Simulation summary

A15 Nb₃Au, biaxially strained by -0.5% in the (110) plane
functional: DFT-HSE06
remark: without LO-TO splitting
top optical phonon: 189 cm⁻¹